Within r²SCAN shifted to the HSE06 gap, KSrOsO4 (I4mm) is found to have a refractive index n (λ → ∞) of 2.41, an electronic part of the relative permittivity (εel) of 5.80, a refractive index at 589 nm of 2.77, a Δn (long-wavelength limit) of 0.321, an optical anisotropy Δn (589 nm) of 0.691 and a photon energy hν at the 1 per micron onset of direct absorption of 2.65 eV.
Within r²SCAN+rVV10, the 119Sn Mössbauer spectrum of Ba2SrSn2As4 (C2/m, No. 12) is found to have a δIS (Sn, rel. to CaSnO3 or SnO2) of 2.45 mm/s, a quadrupolar splitting for Sn of 1.57 mm/s, a Sn-site Vzz of -18.1 ×10²¹ V/m² and a ηQ(Sn) of 0.53.
CaPb2CdTe4 (P2/m, No. 10) was studied in r²SCAN+rVV10, where its formation energy per atom equals -0.80 eV per atom.
C10H8I2N2Pd (C2/c, No. 15) was studied in HSE06, where its calculated smallest valence-to-conduction band separation at the same k-point equals 2.58 eV, its calculated band gap with SOC equals 2.40 eV and its calculated min. direct gap (incl. SOC) equals 2.40 eV.
Within r2SCAN, Zr6PtSb2 (P-62m, No. 189) is found to have a Sb-site Vzz of 1.85 ×10²¹ V/m², a ηQ(Sb) of 0.00, an absolute value of the nuclear quadrupole coupling constant of antimony of 24.3 MHz and a highest nuclear quadrupole resonance frequency of antimony of 7.28 MHz.
NiPt6Al2 (Fmmm) was studied in r2SCAN, where its logarithmic volume derivative of the magnetic moment equals 3.21 and its incompressibility K equals 232 GPa.
silver plumbite (Ag2PbO2) (C2/c, No. 15) was studied in r2SCAN, where its stiffness coefficient c46 equals -2.2 GPa.
AlP3 (R-3m, No. 166) was studied in r2SCAN, where its real part of the dielectric function at 633 nm equals 23 and its imaginary dielectric function ε2(633 nm) equals 16.